DFT results

At the transition-state theory on rev-vdW-DF2//r2SCAN+rVV10 level, hexafluoroacetylacetone (enol) adsorbed on methylated amorphous SiO2 (a model of SiOCH), with 2.8 Si-CH3 and 1.4 OH per nm² (1.45 nm² cell) (remark: not checked against measurements; one patch of a glass that a learned potential made; the slab may have a lower form) shows a kB T² d ln k_des/dT for molecular desorption at 250 °C of 0.62 eV, a 150 °C rate constant for desorption as the intact molecule, as log10(k/s⁻¹) of 10.8 and a 250 °C rate constant for desorption as the intact molecule, as log10(k/s⁻¹) of 12.2.